Computed values

According to hybrid DFT (HSE06), UAuGa (P63/mmc) has a volume of 19.8 Å³/atom.